Simulation summary

[r2SCAN] Ba2Ga3Pd4Zn (P-4m2): Im ε_inter at ħω = 3 eV = 6.6, Im ε_inter at ħω = 5 eV = 4.7
[r2SCAN] AlCu8 (I4/mmm): Im ε_inter at ħω = 3 eV = 6.1, Im ε_inter at ħω = 5 eV = 6.4